First-principles data

ωB97M-V/SMD//B3LYP-D4 with 12 explicit outer waters run on aqueous [Pt(C2O4)2]²⁻, square planar, singlet, ligand bound by 4 carboxyl O; ligand, in any protonation state: oxalate finished: total charge on the outer waters from IAO population analysis = -0.48 e
ωB97X-D3(BJ) run on gaseous RhH(EtCp)Br(CO) finished: total dipole moment = 5.52 D
rev-vdW-DF2//r2SCAN+rVV10 run on initially adsorbate-free β-Ga2O3(010) surface in a rearranged configuration, with O atoms replaced at an areal density of 7.3 nm⁻², each by 2 F, removal of one surface atom as GaF3(g), surface area of 1.37 nm² per cell (remark: not checked against measurements; a rebuilt layer, which a real surface needn't reach; an upper bound) finished: removal energy at the easiest site found, with any ligands taken from the surface = 3.16 eV
rev-vdW-DF2 run on dissociation of adsorbed CHCC into adsorbed CCC and H on the Co/Si-terminated CoSi2(110) surface (remark: this method missed its lab check) finished: forward barrier Ea,fwd, referenced to the adsorbed reactant = 1.44 eV
r2SCAN + T-matrix run on 4H-carborundum, Na replacing C (NaC), 4H, C(h) site, q = +3, Na off-site in an interstitial-vacancy-like geometry (remark: not checked against measurements; the defect's scattering is probably a little low; a charged defect's resonance can depend on the cell's size) finished: lowest phonon scattering resonance frequency (sharp or broad) from phase-shift analysis = 3.4 THz
rev-vdW-DF2 on r2SCAN+rVV10 geometries run on vitreous Hf2Si2O5N2, reaction Hf-N + HCl → Hf-Cl + H-N of one molecule with one Hf-N bond, at one 2.55 Å bond picked as typical, with the attacked Hf bonded to 3 N and 3 O, and the leaving N to 2 Si and 2 Hf at angles of 94°, 97° and 132° to the bond (remark: the same calculation in r2SCAN+rVV10 missed its lab check on reaction energies; a learned potential made the glass; other bonds change too; the search is unsure in glasses with a metal; the molecule falls apart with no barrier; the attacked bond doesn't fully break; includes a lasting rearrangement of the glass) finished: overall reaction energy from the free gas molecule and guest-free glass to the product (negative if downhill) = 0.14 eV
optB88-vdW//rev-vdW-DF2 run on SiHSiH adsorbed on Ir(100) (remark: the same calculation in rev-vdW-DF2 missed its lab check; some starts fell apart, so it may be short-lived) finished: formation energy relative to SiH4(g) and H2(g) = -3.31 eV
PBEsol ΔSCF on r2SCAN+rVV10 geometries run on (-111) face of monoclinic-phase HfO2 hydroxylated to 2.3 terminal and 2.3 bridging OH nm⁻² with 2.3 coadsorbed H2O nm⁻², N atom (in C6H19HfN3; bonded to 2 C and Hf) of reacted Hf(NMe2)4 (split into C6H19HfN3 (with H from the slab, on Hf and O) and C2H7N (with H from the slab, with no bond to the surface)), at a coverage of 0.76/nm² (remark: its lab check passed, but had no case like this; other products may be lower) finished: BE(N 1s) relative to E_vac of the surface prior to adsorption (single-line experimental calibration) = 402.56 eV
CCSD(T)//ωB97X-D3(BJ) run on gas-phase dissociative electron attachment e⁻ + 1,2,4,5-C6H2F4 → C6HF4⁻ (SMILES Fc1[c]c(F)c(F)cc1F) + H, parent molecule: 1,2,4,5-tetrafluorobenzene (remark: not checked against measurements) finished: 0 K thermochemical threshold energy = 2.05 eV
r2SCAN with HSE06 band edges run on Pb2ZrTiO6 in R3m, Ni on Zr's site, in the growth that favours it most, with chemical potentials relative to the elements of -1.31 eV for Ni and -9.04 eV for Zr (remark: not checked against measurements) finished: formation energy for EF in the middle of the band gap = -0.67 eV
PBE0-D3(BJ)/SMD//B3LYP-D4 run on aqueous cleavage of the Si-Si bond of SiH(OSiH3)2-SiH3 (a cluster model of silicon's native oxide) by acid hydrolysis with H3O⁺, 3 additional explicit water molecules, 1 M etchant, direct pathway without adduct formation (remark: this method missed its lab check; probably too high, as the hydronium must stay beside the bond) finished: largest free energy barrier at 25 °C measured from the reactants or any preceding minimum = 158.3 kJ mol⁻¹, log10 of the Eyring rate constant per bond (s⁻¹) at 25 °C and 1 M etchant = -14.9
RPBE run on Ta diffusing along a symmetric Σ5 (310)[001] tilt boundary in BCC molybdenum (remark: the same calculation in r2SCAN missed its lab check) finished: Ta_Mo–V_Mo pair migration barrier along [001] = 1.73 eV, Ta_Mo–V_Mo pair migration barrier along [1-30] = 1.74 eV
r2SCAN ΔSCF run on zinc-blende GaAs in F-43m, Ga on As's site next to interstitial H, charge -1, atom: As with 4 Ga at 2.42 to 2.45 Å, 3.9 Å from the defect (remark: such values missed their lab check; one k-point can split like atoms by about 0.3 eV) finished: As 3d core-level shift relative to the perfect crystal = -0.37 eV, As 3d initial-state CLS vs. defect-free bulk = -0.36 eV, screening contribution to the As 3d binding-energy shift with respect to the pristine crystal = -0.01 eV
r2SCAN+rVV10 run on Si(001)-(2×1) surface terminated with hydrogen except at the reaction site, band of the umbrella of SiH3 bonded to Si (one mode per cell) at the reacting site after the step Si2H6(g) → SiH3* + SiH3* (at the two atoms of one dimer (bare Si and bare C)), in-plane cell area of 2.4 nm² (remark: the product may have lower forms) finished: harmonic vibrational wavenumber ν̃ = 858 1/cm
RPBE//rev-vdW-DF2 run on surface reaction CHC(O)CHC(O)O(ads) + O(ads) → CC(O)CHC(O)O(ads) + OH(ads) on Rh(100) finished: barrier height from the separately adsorbed reactants = 1.09 eV
PBE0-D3(BJ)//ωB97X-D3(BJ) run on vapor-phase conversion of SiH3OCH3 and BH3 into SiH4 and BH2OCH3 by exchange of ligands (remark: not checked against measurements) finished: enthalpy barrier at 298 K with respect to the free reactants on the singlet potential energy surface = -24.0 kJ mol⁻¹
binary-encounter-Bethe (BEB) theory on G0W0 levels//ωB97X-D3(BJ) run on gaseous Et2O, name: diethyl ether (remark: not checked against measurements) finished: total electron ionization cross section at 100 eV = 13.3 Å², total electron ionization cross section at 200 eV = 10.7 Å², total electron ionization cross section at 500 eV = 6.31 Å², total electron ionization cross section at 1000 eV = 3.83 Å²
r2SCAN run on amorphous In-Ga-Zn oxide (In:Ga:Zn = 1:2:1), O atom (bonded to 2 Ga and 2 Zn; 3.50 Å from the defect) at an O vacancy (charge +2; the missing O was bonded to 2 Ga and 1 Zn; nearest metals Ga at 2.5 Å, Zn at 2.7 Å, Ga at 2.7 Å, Ga at 2.9 Å and Ga at 3.1 Å) (remark: such values missed their lab check; a learned potential made the glass) finished: C_Q(¹⁷O) = -2.87 MHz, quadrupole asymmetry parameter η = 0.18
HSE06 run on gallium mononitride, Pd replacing Ga (PdGa), neutral defect with 3 unpaired electrons finished: smallest eigenvalue of the on-site force-constant matrix of Pd = 11.9 eV/Å², middle eigenvalue of the on-site force-constant matrix of Pd = 11.9 eV/Å², on-site force constant of Pd along the stiffest direction = 12.0 eV/Å²
optB88-vdW//rev-vdW-DF2 run on the reaction Al(N(CH3)2)3F* → Al(N(CH3)2)2F* + N(CH3)2* on Al-terminated D023-ZrAl3(110) (remark: this method puts whole depositions too far uphill) finished: reaction energy for separately adsorbed reactants and products = -1.15 eV
r2SCAN on HSE06 geometries run on tetragonal strontium titanium trioxide, Ru replacing Ti (RuTi), charge -1, spin 1/2, about C4h symmetry, nucleus: O with 2 Ti at 1.94 to 1.98 Å and 2 Sr at 2.66 to 2.69 Å, 4.26 Å from the atom with the most spin, mean of 4 alike (remark: some of the distortion may be the host's own) finished: ¹⁷O NQCC = -0.92 MHz, ∫(ρ↑ − ρ↓) dV over the atom's Voronoi cell = 0.004 electrons
r2SCAN ΔSCF on r2SCAN+rVV10 geometries run on bare Cu2O(111), C atom (in C3H9Si; bonded to 3 H and Si; one of 2 alike) of reacted SiMe3Cl (split into C3H9Si (on Cu and O) and Cl (on Cu)), coverage 0.81 per nm² (remark: its lab check passed, but had no case like this; another termination may be more stable; the surface is metastable, as it has a lower form; includes a rearrangement of the slab; other products may be lower) finished: BE(C 1s) relative to E_vac of the surface prior to adsorption (single-line experimental calibration) = 289.17 eV
ωB97X-D3(BJ) run on gaseous Ti(N(CH3)2)2(CH3O)Cl finished: total dipole moment = 4.08 D
rev-vdW-DF2//r2SCAN+rVV10 run on initially clean Ru(10-10) after adsorption of 1.1 F atoms per nm², surface area of 0.92 nm² per cell (remark: r2SCAN+rVV10 missed its lab check on level shifts; r2SCAN+rVV10's magnetism here may be an artefact) finished: φ = 5.31 eV, change in surface work function compared with the surface before modification = 0.30 eV